Computed values

ilmenite-type CuO₃V in R3̄, #148 was studied in derived from r²SCAN and from the RPA on formation and cohesion (on r²SCAN's orbitals), where its abs(ΔEf(RPA) − ΔEf(DFT)) equals 0.11 eV/atom.
Within G0W0@r²SCAN (with r²SCAN's spin-orbit coupling added), Rb₂SbScSe₄ in R3̄m, #166 is found to have a calculated lowest direct energy gap at the G0W0 level including spin–orbit interaction of 2.19 eV and a calculated G0W0+SOC direct–fundamental gap difference of 0.52 eV.
Mg2ScTi2VN6 in P3m1 was studied in DFT-PBEsol, where its bulk modulus B equals 228 GPa.
Within DFT (r2SCAN), Al₂Be₇CoFe₂ in R3̄m, #166 is found to have a G of 126 GPa and an elastic modulus (E) of 293 GPa.
CoSb₂TiZn in Cm, #8 was studied in r²SCAN+rVV10, where its E_form equals -0.4 eV/atom.
The (110) surface of BeI₈Li₆ in Fm3̄m, #225 was studied in DFT (r2SCAN), where its valence band maximum below the vacuum level equals 6.2 eV.
AsCo₃ReS₇Zn₂ in P4̄3m, #215 was studied in hybrid DFT (HSE06), where its calculated minimum direct band gap equals 1.46 eV and its calculated band gap in the presence of spin-orbit coupling equals 1.12 eV.
Within r²SCAN+rVV10, Cu₂Ga₂Se₅Ta in P3̄m1, #164 is found to have an E_form of -0.5 eV/atom.
The (110) surface of MoN₉ in Pm3̄m, #221 was studied in DFT-PBEsol, where its γ_surf equals 0.1 J m-2.
Au₅BO₄ in P1, #1 was studied in DFT (r2SCAN), where its volumetric mass density equals 12.09 g cm⁻³, its decomposition energy ΔEd (compound minus competing phases) equals 69 meV atom⁻¹, its cohesive energy equals 4.09 eV/atom and its total DOS at the Fermi energy equals 0.12 per eV per atom.
Within DFT (r2SCAN), AlBa₂MnN₃ in P1̄, #2 is found to have an E_form of -0.9 eV/atom.
Within DFT (r2SCAN), BaN₄WZr in P1̄, #2 is found to have an E_form of -1.3 eV/atom.
AgH2F3 in C2/c was studied in DFT (r2SCAN), where its average volume per atom equals 10 A^3/atom.
Within DFT (r2SCAN), AlN₄TaTi in Imma, #74 is found to have a volumetric mass density of 6.77 g cm⁻³, a decomposition energy ΔEd (compound minus competing phases) of 86 meV atom⁻¹ and a cohesive energy of 6.49 eV/atom.
Within hybrid DFT (HSE06), O₅SbThY₃ in Imm2, #44 (remark: without spin-orbit coupling) is found to have a calculated band gap of 0.2 eV.
Within PBEsol+DMFT at 600 K with a fixed double counting, paramagnetic, TiV4NiGa2 in P-4m2 (double counting: fixed, bands: pbesol, kelvin: 600) is found to have an energy gap from paramagnetic DMFT of 0.0 eV, a mass enhancement m*/m from DFT+DMFT of 1.31, a DMFT Sommerfeld coefficient Cel/T per formula unit of 26.2 mJ/(mol K²), a largest long-lived local moment of the paramagnet along a single axis from dynamical mean-field theory of 0.31 Bohr magnetons and a maximum instantaneous local moment along a single axis (DMFT) of 1.93 Bohr magnetons.
Within r²SCAN+rVV10, Cr₂RuS₅ in P1̄, #2 is found to have an E_form of -0.9 eV/atom.
Al₄B₁₄Ni₃Tc₇V₇ in Amm2, #38 was studied in DFT-PBEsol, where its G equals 167 GPa and its elastic modulus (E) equals 413 GPa.
Within DFT (r2SCAN), N₂OTa₂ in Pbca, #61 is found to have an E_form of -1.8 eV/atom.
The (110) surface of CuFeO₅SrTm in P4mm, #99 was studied in r²SCAN+U, where its γ_surf equals 2.4 J m-2.
GaLaO₆Y₂ in P2₁, #4 was studied in DFT (r2SCAN), where its average volume per atom equals 14 A^3/atom.
B₄BiN₄ in P2₁/c, #14 was studied in vdW-DF3-opt2, where its average volume per atom equals 12 A^3/atom.
CuO₆SbTi₂ in R3, #146 was studied in r²SCAN+rVV10, where its calculated minimum direct band gap equals 1.07 eV.
Fe₄MgO₅ in C2/m, #12 was studied in r²SCAN+U, where its calculated band gap equals 2.0 eV.
Bi₆Mg₁₀MnTe₂ in P3m1, #156 was studied in r²SCAN+rVV10, where its average volume per atom equals 28 A^3/atom.
Within r²SCAN+U, CuCoInO4 in P4122 is found to have an E_form of -1.3 eV/atom.
Within r²SCAN+rVV10, CHfO₄ in Pbca, #61 is found to have a calculated band gap of 4.1 eV.
AlCNSi in P3m1, #156 was studied in DFT (r2SCAN), where its bulk modulus B equals 217 GPa.
Cd₄Hg₃I₂Te₆ in P3m1, #156 was studied in r²SCAN+rVV10, where its bulk modulus B equals 27 GPa.
Within DFT (r2SCAN), the (112̄0) surface of Al₂Mn₆NbTi₃ in P3m1, #156 is found to have a γ_surf of 2.1 J m-2.
Within DFT (r2SCAN), AuPdV in C2/c, #15 is found to have a bulk modulus B of 157 GPa.
Within DFT (r2SCAN), CCr₂N₂Ti in P3̄m1, #164 is found to have a volumetric mass density of 5.74 g cm⁻³, a decomposition energy ΔEd (compound minus competing phases) of 49 meV atom⁻¹ and a cohesive energy of 5.70 eV/atom.